First-principles data

formula, case, method, remark, lower limit of log10 of the uptake rate on Cu(111) over that on SiO2 (150 °C), lower limit of log10 of the uptake rate on Cu(111) over that on SiO2 (250 °C), lower limit of log10 of the uptake rate on Cu(111) over that on SiO2 (350 °C), upper limit of log10 of the uptake rate on Cu(111) over that on SiO2 (150 °C), upper limit of log10 of the uptake rate on Cu(111) over that on SiO2 (250 °C), upper limit of log10 of the uptake rate on Cu(111) over that on SiO2 (350 °C)
clean Cu(111) vs. amorphous SiO₂ with 4.1 OH/nm², "initial uptake of HfCl4 after the inhibitor butyl(dimethylamino)dimethylsilane (100 Pa; a layer with a one-molecule gap in each cell wherever it stays), under 10 Pa of precursor", transition-state theory on optB88-vdW//r2SCAN+rVV10 (no better than guessing on published processes), "r2SCAN+rVV10 missed its lab check on sticking probabilities; first steps on ideal surfaces, not a film's selectivity; one patch of a glass that a learned potential made; the limits are for a further step that takes 1 s or no time; the slab has a lower form; this approach missed its lab check on selectivity; uptake on Cu(111) is rough; uptake on SiO2 may be too high", -8.0, -9.4, -10.0, 0.0, 0.2, 0.6